DFT results

* Fe$_2$B$_2$O$_5$ (P-1, #2): r2SCAN+rVV10 volume 9.9 Å³/atom
* MgCO$_3$ (P6$_3$/mmc, #194): r2SCAN+rVV10 formation energy -2.12 eV/atom [measured: MgCO3 (R-3c): formation enthalpy -1095.8 kJ/mol, or -2.2714 eV/atom (298 K)]
* V3O5F (Pc): r2SCAN+U+rVV10 volume 10.1 Å³/atom
* Cs$_2$NaTlF$_6$ (Fm-3m, #225): r2SCAN+rVV10 bulk modulus 44 GPa
* CrSiB (Cmcm, #63): DFT-PBE bulk modulus 238 GPa
* Sc3FeC4 (Immm): DFT-r2SCAN formation energy -0.50 eV/atom
* monoclinic Ca2MnWO6 (P21/c): r2SCAN+rVV10 density 5.84 g/cm³, energy above competing phases -28 meV/atom, cohesive energy 6.18 eV/atom
* CuNiCl$_3$ (R-3c, #167): DFT-r2SCAN density 4.13 g/cm³, energy above competing phases 73 meV/atom, cohesive energy 3.30 eV/atom